Calculated properties

r2SCAN+rVV10 run on Cu2BeGeS4 (space group I-42m, No. 121) finished: mass density = 4.12 g/cm3, energy relative to competing phases = 24 meV per atom, E_coh = 4.17 eV per atom
r2SCAN+rVV10 run on ZnTe (space group P63mc) finished: mass density = 5.70 g/cm3, energy relative to competing phases = -363 meV per atom, E_coh = 2.63 eV per atom [experiment: ZnTe (F-43m): cohesive energy = 109 kcal/mol; ZnTe (zincblende, F-43m): density = 5.636 g/cm³]
r2SCAN meta-GGA run on cesium hexafluorostannate(IV) (space group P-3m1, No. 164) finished: mass density = 4.78 g/cm3, energy relative to competing phases = -66 meV per atom, E_coh = 4.12 eV per atom
r2SCAN+rVV10 run on Ba5Zn6 (space group Cmmm, No. 65) finished: mass density = 5.04 g/cm3, energy relative to competing phases = 34 meV per atom, E_coh = 2.09 eV per atom, total DOS at the Fermi energy = 0.90 per eV per atom
r2SCAN meta-GGA run on dicopper sulfide (space group P4_32_12, No. 96) finished: mass density = 6.05 g/cm3, energy relative to competing phases = 25 meV per atom, E_coh = 3.78 eV per atom [experiment: density = 5.93 g/cm³ (tetragonal, quenched high-pressure form, specific gravity); Cu2S (phase not stated): cohesive energy = 3.55 eV per atom (heats of formation)]
r2SCAN+rVV10 run on Cs6SBr4 (space group R-3c, No. 167) finished: mass density = 3.89 g/cm3, energy relative to competing phases = 66 meV per atom, E_coh = 3.02 eV per atom
r2SCAN meta-GGA run on Fe2Co2Al7 (space group C2/m, No. 12) finished: mass density = 4.77 g/cm3, energy relative to competing phases = 53 meV per atom, E_coh = 4.29 eV per atom, total DOS at the Fermi energy = 0.20 per eV per atom
r2SCAN meta-GGA run on B20 CoSi (space group P213) finished: mass density = 6.87 g/cm3, energy relative to competing phases = -104 meV per atom, E_coh = 5.16 eV per atom, total DOS at the Fermi energy = 0.14 per eV per atom [experiment: density = 6.65 g/cm³ (cubic)]
r2SCAN meta-GGA run on FeCo2 (space group I4/mmm, No. 139) finished: mass density = 8.56 g/cm3, energy relative to competing phases = 6 meV per atom, E_coh = 4.83 eV per atom, total DOS at the Fermi energy = 0.61 per eV per atom
r2SCAN+rVV10 run on Bi3Se2S2 (space group C2/m, No. 12) finished: mass density = 6.87 g/cm3, energy relative to competing phases = 134 meV per atom, E_coh = 3.03 eV per atom, total DOS at the Fermi energy = 0.39 per eV per atom
r2SCAN meta-GGA run on Gd3InMo6O24 (space group P1, No. 1) finished: mass density = 5.58 g/cm3, energy relative to competing phases = 17 meV per atom, E_coh = 5.94 eV per atom
r2SCAN meta-GGA run on Mn31AuN32 (space group I4/mmm, No. 139) finished: mass density = 6.53 g/cm3, E_coh = 4.51 eV per atom, total DOS at the Fermi energy = 0.326 per eV per atom
r2SCAN meta-GGA run on YMn2Si2 (space group I4/mmm) finished: mass density = 5.36 g/cm3, energy relative to competing phases = -49 meV per atom, E_coh = 4.61 eV per atom, total DOS at the Fermi energy = 0.38 per eV per atom [experiment: density = 5.18 g/cm³ (ThCr2Si2 type, powder, 293 K, from lattice constants, neutron diffraction)]
r2SCAN+rVV10 run on AgAu (space group R-3m, No. 166) finished: mass density = 14.85 g/cm3, energy relative to competing phases = 21 meV per atom, E_coh = 3.55 eV per atom, total DOS at the Fermi energy = 0.26 per eV per atom
r2SCAN meta-GGA run on Ag16Mg7Ga8GeF56 (space group C2/m, No. 12) finished: mass density = 5.20 g/cm3, energy relative to competing phases = 36 meV per atom, E_coh = 4.01 eV per atom
r2SCAN+rVV10 run on SrAu2Ge2 (space group I4/mmm, No. 139) finished: mass density = 9.87 g/cm3, energy relative to competing phases = -19 meV per atom, E_coh = 4.05 eV per atom, total DOS at the Fermi energy = 0.29 per eV per atom [experiment: density = 9.89 g/cm³ (ThCr2Si2 type, X-ray density, X-ray diffraction)]
r2SCAN+rVV10 run on AgAlTeSe (space group I2_12_12_1, No. 24) finished: mass density = 5.22 g/cm3, energy relative to competing phases = 27 meV per atom, E_coh = 3.57 eV per atom
r2SCAN meta-GGA run on SrNi2Al9 (space group P6/mmm) finished: mass density = 3.55 g/cm3, energy relative to competing phases = -4 meV per atom, E_coh = 4.01 eV per atom, total DOS at the Fermi energy = 0.30 per eV per atom
r2SCAN meta-GGA run on Pd8Au2Hg (space group C2/m, No. 12) finished: mass density = 13.80 g/cm3, energy relative to competing phases = 3 meV per atom, E_coh = 3.75 eV per atom, total DOS at the Fermi energy = 1.11 per eV per atom
r2SCAN meta-GGA run on Co13Ni2 (space group P-1, No. 2) finished: mass density = 8.93 g/cm3, energy relative to competing phases = 22 meV per atom, E_coh = 4.71 eV per atom, total DOS at the Fermi energy = 0.89 per eV per atom
r2SCAN meta-GGA run on PrEuPd4 (space group F-43m, No. 216) finished: mass density = 10.15 g/cm3, energy relative to competing phases = 12 meV per atom, total DOS at the Fermi energy = 0.71 per eV per atom
r2SCAN meta-GGA run on Mo27C (space group I4/mmm, No. 139), non-spin-polarized finished: mass density = 10.03 g/cm3, E_coh = 5.65 eV per atom, total DOS at the Fermi energy = 0.648 per eV per atom
r2SCAN+rVV10 run on TlZrTe2 (space group P-3m1, No. 164) finished: mass density = 7.55 g/cm3, energy relative to competing phases = -15 meV per atom, E_coh = 4.16 eV per atom, total DOS at the Fermi energy = 0.43 per eV per atom
r2SCAN meta-GGA run on Hf6InN (space group R-3, No. 148) finished: mass density = 12.68 g/cm3, energy relative to competing phases = 67 meV per atom, E_coh = 6.22 eV per atom, total DOS at the Fermi energy = 0.74 per eV per atom
r2SCAN meta-GGA run on Tl2CoF4 (space group I4/mmm, No. 139) finished: mass density = 7.69 g/cm3, energy relative to competing phases = -4 meV per atom, E_coh = 3.84 eV per atom
r2SCAN+rVV10 run on Cd4ZnTe5 (space group R3m, No. 160) finished: mass density = 5.75 g/cm3, energy relative to competing phases = 14 meV per atom, E_coh = 2.46 eV per atom
r2SCAN+rVV10 run on NaScHfO4 (space group Pmc2_1, No. 26) finished: mass density = 6.19 g/cm3, energy relative to competing phases = 14 meV per atom, E_coh = 6.81 eV per atom
r2SCAN meta-GGA run on Zr36Ga12O12N (space group Pm, No. 6), non-spin-polarized finished: mass density = 7.01 g/cm3, E_coh = 6.07 eV per atom, total DOS at the Fermi energy = 0.456 per eV per atom
r2SCAN+rVV10 run on Sr2MnAs2 (space group Ibam) finished: mass density = 4.69 g/cm3, energy relative to competing phases = -42 meV per atom, E_coh = 3.88 eV per atom
r2SCAN meta-GGA run on wolframite-type scandium orthoniobate finished: mass density = 4.80 g/cm3, energy relative to competing phases = -54 meV per atom, E_coh = 7.00 eV per atom
r2SCAN+rVV10 run on CsICl2 (space group R-3m) finished: mass density = 3.99 g/cm3, energy relative to competing phases = -51 meV per atom, E_coh = 2.58 eV per atom [experiment: density = 3.86 g/cm³]
r2SCAN meta-GGA run on La3Au3Bi4 (space group I-43d, No. 220) finished: mass density = 10.90 g/cm3, energy relative to competing phases = -73 meV per atom, E_coh = 4.06 eV per atom